Simulation summary

Task: estimate the PBEsol on HSE06 geometries result for interstitial Zr in diamond cubic Si (Fd-3m) (charge 0, spin 1, about C3v symmetry, nucleus: Si with 4 Si at 2.33 to 2.49 Å and 1 Zr at 2.82 Å, 2.82 Å from the atom with the most spin, mean of 3 alike) (remark: the ground state is unsure; not fully relaxed; the isotropic part lacks core polarization).
Answer: A_iso(²⁹Si) 0.94 MHz and ²⁹Si dipolar hyperfine coupling T (A∥ = a_iso + 2T) -1.58 MHz